Computed values

Li1 Na1 Nb2 O6 (space group #146); GGA-PBEsol; energy of mixing ΔE_mix (reference states: LiNbO3 and NaNbO3, both in space group R3c): 16.64 meV per atom